Relaxed structures from a DFT study of Cd on In's site at the P core of the 90° Shockley partial in InP (F-43m)

They can include metastable forms and reference structures, such as a clean host or a free molecule. Learned potentials proposed many of the starting structures, and made any amorphous part.

The defect in the dipole's cell (CdIn287P288, charge -1), relaxed in r2SCAN:
576
Lattice="20.4103 -20.5032 0.021 22.9027 20.5032 -0.0398 0 0 16.707" pbc="T T T"
P 11.416 -10.665 0.023
P 21.13 -7.263 0.005
In 8.951 -6.363 0.016
In 23.542 -6.401 0.001
In 30.721 -6.449 0.006
P 30.774 -3.87 -0.001
P 37.69 -3.932 -0.004
P 8.851 -3.809 0.014
P 23.696 -3.838 -0.004
In 3.962 -2.976 0.006
In 18.934 -2.987 -0.004
In 1.105 0.428 0.002
In 8.184 0.409 0.034
P 36.876 2.936 -0.006
P 22.075 2.989 -0.012
In 17.377 3.901 -0.007
In 24.491 3.865 -0.014
P 17.441 6.443 0.002
P 24.6 6.421 -0.007
P 31.883 6.365 0.04
In 19.83 7.282 -0.006
In 27.02 7.268 0
In 34.306 7.254 -0.006
P 12.649 9.779 -0.012
P 19.841 9.833 0.002
P 27.053 9.83 -0.006
In 15.036 10.626 0.033
In 22.234 10.694 -0.01
In 29.472 10.688 0.008
P 22.184 13.252 -0.016
P 29.44 13.25 -0.015
In 17.394 14.022 -0.001
In 24.586 14.106 -0.022
In 19.633 17.491 -0.032
P 3.53 -0.439 0.066
In 31.866 3.785 0.115
P 15.017 13.173 0.094
In 14.547 0.593 0.195
In 33.175 -3.1 0.278
P 33.931 -0.622 0.902
In 12.056 0.596 1.461
P 36.004 -0.632 1.743
P 12.754 -3.717 1.927
In 12.672 -6.295 2.029
P 30.051 -0.499 2.005
In 25.394 0.444 1.988
In 40.844 0.448 2.04
P 11.425 3.038 2.012
In 6.756 3.9 2.03
In 13.788 3.938 2.047
In 9.067 7.287 2.026
In 23.222 17.512 2.049
P 22.838 20.059 2.046
P 17.622 -17.506 2.09
In 20.034 -16.647 2.094
P 19.912 -14.093 2.092
P 27.083 -14.057 2.065
In 15.029 -13.266 2.098
In 22.321 -13.239 2.09
P 15.035 -10.686 2.093
P 22.287 -10.683 2.087
P 29.448 -10.676 2.073
In 31.862 -9.898 2.085
In 10.215 -9.76 2.116
In 17.463 -9.824 2.095
In 24.689 -9.82 2.085
P 31.842 -7.362 2.099
P 17.514 -7.257 2.1
P 24.72 -7.265 2.085
P 10.231 -7.174 2.102
In 19.942 -6.405 2.094
In 27.126 -6.426 2.075
P 27.227 -3.865 2.075
P 5.222 -3.813 2.106
P 20.1 -3.844 2.097
In 36.508 -3.149 2.1
In 22.527 -2.969 2.078
In 29.627 -3.047 2.084
In 7.646 -2.911 2.14
In 15.283 -2.928 2.057
P 15.909 -0.442 2.115
P 22.951 -0.427 2.057
In 4.782 0.434 2.13
In 18.283 0.425 2.105
P 4.391 2.979 2.07
P 18.509 2.981 2.081
P 25.71 2.994 2.062
In 35.54 3.72 2.08
In 28.164 3.827 2.073
In 20.901 3.853 2.081
P 35.506 6.319 2.069
P 21.006 6.411 2.084
P 28.243 6.396 2.083
P 13.843 6.468 2.083
In 30.676 7.243 2.133
In 16.245 7.262 2.093
In 23.405 7.281 2.083
P 16.247 9.805 2.115
P 23.437 9.84 2.081
P 30.705 9.825 2.096
In 18.634 10.66 2.093
In 25.846 10.701 2.081
P 18.591 13.213 2.096
P 25.813 13.262 2.071
In 20.973 14.085 2.077
In 28.228 14.131 2.076
P 20.836 16.642 2.057
In 34.222 -6.548 2.221
P 7.236 -0.374 2.252
P 33.032 2.883 2.251
P 34.161 -4.005 2.406
In 32.353 0.41 2.651
P 12.321 -0.418 3.854
In 28.833 0.425 4.038
In 37.077 0.423 3.991
In 11.646 -2.881 4.087
P 26.447 -0.439 4.129
P 39.56 -0.438 4.057
P 14.926 2.967 4.119
P 36.846 2.969 4.15
P 7.875 3.106 4.141
In 39.285 3.838 4.131
In 10.267 3.942 4.111
P 10.256 6.482 4.118
P 24.437 16.65 4.142
In 19.633 17.524 4.133
P 21.227 -17.517 4.181
In 23.629 -16.657 4.183
P 16.275 -14.105 4.18
P 23.507 -14.104 4.179
In 18.697 -13.247 4.179
In 25.904 -13.247 4.172
P 11.419 -10.678 4.195
P 18.677 -10.687 4.177
P 25.855 -10.696 4.174
In 28.256 -9.869 4.168
In 13.833 -9.766 4.172
In 21.093 -9.831 4.176
P 21.14 -7.272 4.174
P 28.245 -7.328 4.174
P 13.858 -7.182 4.151
In 30.661 -6.596 4.187
In 16.309 -6.364 4.182
In 23.548 -6.404 4.171
In 9.03 -6.233 4.194
P 30.636 -4.07 4.166
P 37.7 -3.906 4.203
P 16.432 -3.801 4.189
P 23.687 -3.846 4.166
P 9.066 -3.627 4.199
In 3.938 -2.987 4.184
In 18.901 -2.965 4.178
In 26.096 -2.99 4.161
P 3.537 -0.445 4.174
P 19.365 -0.433 4.234
In 1.132 0.435 4.151
In 14.719 0.397 4.192
In 21.796 0.436 4.176
P 29.356 2.948 4.184
P 22.089 2.989 4.165
In 17.313 3.829 4.162
In 24.506 3.857 4.154
P 17.41 6.387 4.179
P 24.616 6.421 4.164
P 31.878 6.352 4.244
In 19.803 7.248 4.172
In 34.308 7.237 4.164
In 12.655 7.288 4.168
In 27.034 7.285 4.166
P 12.641 9.824 4.174
P 19.83 9.804 4.176
P 27.08 9.854 4.165
In 15.048 10.612 4.211
In 22.223 10.677 4.17
In 29.501 10.737 4.175
P 22.18 13.235 4.163
P 29.509 13.318 4.159
In 17.392 14.039 4.188
In 24.578 14.095 4.157
In 31.849 3.77 4.334
P 15.027 13.151 4.265
In 8.36 0.589 4.381
In 32.924 -3.135 4.489
P 32.253 -0.639 5.129
In 10.845 0.59 5.651
P 30.174 -0.633 5.95
P 36.119 -0.505 6.138
In 40.815 0.432 6.147
In 29.588 -3.133 6.248
In 25.364 0.458 6.247
P 11.431 3.037 6.175
In 20.891 3.84 6.25
In 13.823 3.853 6.221
In 28.129 3.859 6.244
P 13.837 6.406 6.236
In 9.069 7.282 6.221
P 25.804 13.245 6.244
In 20.974 14.093 6.247
In 28.217 14.108 6.241
P 20.833 16.653 6.225
In 23.22 17.524 6.227
P 22.847 20.074 6.193
P 17.598 -17.517 6.262
In 20.017 -16.66 6.267
P 19.902 -14.103 6.27
P 27.083 -14.063 6.274
In 15.07 -13.222 6.268
In 22.313 -13.249 6.268
P 15.051 -10.656 6.256
P 22.278 -10.691 6.267
P 29.45 -10.677 6.263
In 31.857 -9.876 6.29
In 10.217 -9.764 6.282
In 17.479 -9.814 6.263
In 24.68 -9.828 6.261
P 17.526 -7.255 6.255
P 24.706 -7.274 6.263
P 31.841 -7.337 6.293
P 10.231 -7.177 6.278
In 27.114 -6.454 6.273
In 19.951 -6.404 6.259
In 12.671 -6.297 6.264
P 27.191 -3.897 6.262
P 5.201 -3.842 6.263
P 20.106 -3.849 6.254
P 12.742 -3.714 6.269
In 36.499 -3.057 6.277
In 22.532 -2.978 6.257
In 7.613 -2.918 6.264
In 15.251 -2.912 6.301
P 6.99 -0.431 6.314
P 22.957 -0.438 6.261
In 4.622 0.428 6.297
In 18.124 0.431 6.308
P 4.381 2.985 6.257
P 18.486 2.976 6.256
P 25.691 3.005 6.253
In 35.634 3.842 6.28
In 6.757 3.891 6.257
P 21.001 6.401 6.259
P 28.232 6.42 6.262
P 35.555 6.404 6.254
In 16.229 7.243 6.269
In 23.403 7.267 6.252
In 30.663 7.269 6.307
P 16.243 9.791 6.296
P 23.434 9.828 6.256
P 30.701 9.843 6.27
In 18.633 10.645 6.264
In 25.843 10.685 6.253
P 18.6 13.197 6.262
In 34.233 -6.539 6.371
P 15.663 -0.377 6.417
P 33.216 2.937 6.433
P 34.185 -3.991 6.489
In 33.838 0.456 6.83
P 10.574 -0.435 8.028
In 29.133 0.439 8.191
In 37.354 0.4 8.171
In 25.897 -13.196 8.348
P 13.893 -7.229 8.328
In 16.335 -6.395 8.35
P 16.486 -3.842 8.345
P 23.696 -3.839 8.347
In 26.109 -2.967 8.35
In 11.271 -2.901 8.26
P 19.368 -0.453 8.345
P 39.743 -0.454 8.28
P 26.647 -0.433 8.259
In 21.773 0.439 8.33
P 36.875 2.935 8.347
P 7.932 2.982 8.322
P 22.075 2.989 8.343
P 29.391 2.983 8.309
P 15.002 3.104 8.335
In 10.293 3.897 8.275
In 17.377 3.901 8.349
In 24.491 3.865 8.341
In 39.288 3.852 8.324
P 10.253 6.441 8.302
P 24.6 6.421 8.348
In 12.657 7.244 8.322
In 19.83 7.282 8.349
In 34.306 7.254 8.347
P 12.65 9.778 8.335
P 27.053 9.83 8.348
In 22.234 10.694 8.344
P 22.184 13.252 8.339
P 29.44 13.25 8.339
In 17.393 14.02 8.345
In 24.586 14.106 8.333
P 24.454 16.663 8.315
In 19.634 17.491 8.322
P 21.216 -17.52 8.357
In 23.615 -16.655 8.362
P 16.278 -14.092 8.361
P 23.511 -14.097 8.357
In 18.7 -13.238 8.36
P 11.416 -10.665 8.376
P 18.673 -10.677 8.357
P 25.875 -10.649 8.351
In 13.843 -9.798 8.352
In 21.09 -9.823 8.355
In 28.284 -9.812 8.355
P 21.13 -7.263 8.352
P 28.304 -7.26 8.36
In 8.951 -6.363 8.37
In 23.542 -6.401 8.351
In 30.72 -6.448 8.393
P 30.772 -3.87 8.372
P 37.693 -3.933 8.352
P 8.851 -3.809 8.368
In 3.962 -2.976 8.359
In 18.934 -2.987 8.35
P 3.53 -0.439 8.419
In 1.105 0.428 8.356
In 8.184 0.409 8.387
P 17.441 6.443 8.359
P 31.883 6.363 8.392
In 27.019 7.269 8.354
P 19.841 9.833 8.358
In 15.037 10.625 8.382
In 29.472 10.688 8.361
P 15.016 13.171 8.437
In 14.547 0.593 8.549
In 31.866 3.782 8.468
In 33.174 -3.103 8.652
P 33.929 -0.622 9.261
In 12.056 0.597 9.815
P 36.003 -0.634 10.097
P 12.755 -3.717 10.281
In 25.396 0.442 10.345
P 17.621 -17.507 10.442
In 20.032 -16.648 10.448
P 19.911 -14.095 10.445
P 27.084 -14.06 10.42
In 22.319 -13.24 10.444
P 15.035 -10.686 10.446
P 22.283 -10.685 10.44
P 29.451 -10.674 10.437
In 31.863 -9.872 10.429
In 17.464 -9.824 10.448
In 24.686 -9.819 10.445
P 31.843 -7.363 10.441
P 24.71 -7.266 10.431
In 19.945 -6.406 10.445
In 12.673 -6.294 10.383
P 27.233 -3.87 10.427
P 20.102 -3.845 10.45
In 22.53 -2.972 10.434
In 15.283 -2.927 10.412
P 30.053 -0.49 10.355
P 22.953 -0.429 10.411
In 40.843 0.447 10.393
P 4.391 2.978 10.424
P 11.424 3.038 10.366
P 18.509 2.982 10.436
P 25.712 2.992 10.416
In 35.54 3.721 10.434
In 28.166 3.826 10.426
In 6.756 3.9 10.384
In 13.786 3.943 10.4
In 20.901 3.854 10.437
P 35.507 6.32 10.422
P 21.005 6.411 10.439
P 28.244 6.396 10.435
P 13.838 6.474 10.436
In 9.066 7.295 10.383
In 16.241 7.266 10.447
In 23.404 7.281 10.438
P 23.436 9.84 10.436
P 30.706 9.825 10.45
In 18.628 10.662 10.447
In 25.845 10.7 10.435
P 18.584 13.215 10.449
P 25.812 13.262 10.425
In 20.967 14.085 10.43
In 28.227 14.13 10.43
P 20.836 16.642 10.411
In 23.221 17.511 10.402
P 22.837 20.057 10.399
In 15.029 -13.265 10.451
In 10.215 -9.759 10.469
P 17.516 -7.258 10.452
P 10.231 -7.173 10.456
In 27.123 -6.438 10.462
P 5.221 -3.813 10.459
In 36.503 -3.154 10.455
In 29.637 -3.042 10.478
In 7.645 -2.911 10.494
P 15.909 -0.442 10.47
In 4.782 0.433 10.484
In 18.283 0.425 10.46
In 30.677 7.243 10.486
P 16.24 9.81 10.47
In 34.2 -6.56 10.566
P 7.236 -0.374 10.605
P 33.034 2.887 10.604
P 34.164 -4.014 10.767
In 32.351 0.415 11.013
P 12.321 -0.417 12.207
In 37.076 0.422 12.345
In 11.646 -2.881 12.441
P 39.56 -0.438 12.41
In 28.837 0.427 12.392
P 21.224 -17.521 12.534
In 23.625 -16.662 12.536
P 16.274 -14.105 12.533
P 23.502 -14.111 12.532
In 25.898 -13.252 12.525
In 18.696 -13.247 12.532
P 11.42 -10.677 12.548
P 18.675 -10.688 12.531
P 25.848 -10.708 12.527
In 13.834 -9.765 12.525
In 21.091 -9.832 12.529
In 28.239 -9.841 12.521
P 21.138 -7.274 12.528
P 28.243 -7.328 12.527
P 13.86 -7.181 12.504
Cd 30.662 -6.631 12.542
In 16.312 -6.365 12.536
In 23.548 -6.409 12.524
In 9.031 -6.233 12.547
P 30.637 -4.096 12.514
P 23.691 -3.85 12.519
P 16.434 -3.802 12.543
In 3.937 -2.987 12.538
In 18.904 -2.966 12.531
In 26.104 -2.998 12.514
P 3.536 -0.445 12.528
P 26.452 -0.444 12.482
In 1.131 0.433 12.504
In 14.718 0.401 12.546
In 21.799 0.434 12.529
P 14.924 2.972 12.472
P 22.09 2.987 12.518
P 29.358 2.952 12.537
P 36.846 2.969 12.503
P 7.875 3.105 12.494
In 17.311 3.832 12.516
In 39.285 3.838 12.484
In 10.266 3.944 12.465
In 24.508 3.856 12.508
P 17.406 6.39 12.533
P 24.617 6.42 12.518
P 10.255 6.482 12.472
In 34.309 7.239 12.517
In 12.65 7.302 12.522
In 19.8 7.25 12.526
In 27.035 7.283 12.52
P 12.63 9.834 12.527
P 19.826 9.806 12.53
P 27.08 9.853 12.518
In 22.219 10.677 12.524
In 29.502 10.736 12.529
P 22.175 13.235 12.517
P 29.509 13.318 12.512
In 17.379 14.038 12.541
In 24.575 14.095 12.511
P 24.436 16.65 12.495
In 19.632 17.523 12.487
P 37.701 -3.906 12.558
P 9.066 -3.627 12.552
P 19.367 -0.435 12.588
P 31.88 6.355 12.597
In 15.035 10.621 12.564
P 15.016 13.158 12.619
In 8.359 0.589 12.734
In 31.851 3.773 12.688
In 32.893 -3.14 12.839
P 32.252 -0.627 13.489
In 10.845 0.59 14.004
P 30.176 -0.622 14.308
P 36.118 -0.502 14.492
In 40.814 0.432 14.5
P 11.431 3.037 14.528
P 22.846 20.073 14.547
P 17.597 -17.518 14.615
In 20.016 -16.661 14.62
P 19.9 -14.104 14.624
P 27.083 -14.065 14.626
In 22.311 -13.25 14.621
In 15.072 -13.22 14.622
P 15.052 -10.654 14.61
P 22.275 -10.693 14.621
P 29.453 -10.673 14.605
In 10.217 -9.763 14.635
In 17.48 -9.814 14.617
In 24.677 -9.827 14.608
P 17.529 -7.255 14.61
P 24.696 -7.276 14.623
P 10.231 -7.177 14.632
In 27.111 -6.467 14.593
In 19.955 -6.405 14.614
In 12.672 -6.297 14.617
P 27.195 -3.904 14.615
P 5.201 -3.843 14.616
P 20.109 -3.85 14.608
P 12.743 -3.714 14.623
In 29.595 -3.135 14.56
In 36.492 -3.056 14.627
In 22.536 -2.981 14.609
In 7.613 -2.918 14.618
P 22.96 -0.44 14.615
In 25.368 0.456 14.598
P 4.381 2.983 14.611
P 18.486 2.977 14.608
P 25.693 3.004 14.607
In 20.891 3.84 14.602
In 35.637 3.846 14.633
In 6.757 3.891 14.61
In 13.821 3.859 14.574
In 28.132 3.857 14.599
P 13.832 6.413 14.589
P 21 6.401 14.611
P 28.233 6.419 14.617
P 35.557 6.408 14.608
In 16.225 7.248 14.623
In 9.067 7.291 14.572
In 23.402 7.267 14.604
P 16.236 9.796 14.649
P 23.433 9.828 14.609
P 30.701 9.844 14.624
In 18.627 10.647 14.618
In 25.843 10.684 14.606
P 18.592 13.199 14.617
P 25.803 13.244 14.597
In 20.967 14.093 14.601
In 28.216 14.108 14.594
P 20.832 16.653 14.579
In 23.219 17.523 14.581
In 31.857 -9.847 14.652
P 31.847 -7.335 14.657
In 34.214 -6.548 14.734
In 15.251 -2.912 14.653
P 6.99 -0.432 14.668
In 4.622 0.427 14.651
In 18.125 0.431 14.66
In 30.664 7.27 14.661
P 34.183 -3.993 14.831
P 15.663 -0.376 14.77
P 33.219 2.947 14.789
In 33.838 0.465 15.18
P 10.573 -0.435 16.381
In 29.138 0.436 16.54
In 37.356 0.401 16.523
In 11.271 -2.901 16.613
P 39.744 -0.454 16.634
P 26.649 -0.433 16.615
In 10.293 3.897 16.628
P 21.216 -17.52 16.71
In 23.615 -16.655 16.714
P 16.278 -14.091 16.715
P 23.511 -14.097 16.71
In 18.7 -13.238 16.714
In 25.897 -13.196 16.697
P 18.673 -10.677 16.712
P 25.875 -10.649 16.7
In 13.843 -9.798 16.706
In 21.09 -9.823 16.709
In 28.284 -9.811 16.689
P 28.305 -7.259 16.7
P 13.894 -7.228 16.681
In 16.335 -6.395 16.703
P 16.487 -3.842 16.698
In 26.109 -2.966 16.689
P 19.368 -0.453 16.697
In 21.773 0.439 16.681
P 7.932 2.982 16.676
P 29.392 2.981 16.668
P 15.002 3.104 16.686
In 39.289 3.853 16.679
P 10.253 6.441 16.652
In 12.657 7.245 16.682
P 24.454 16.663 16.668
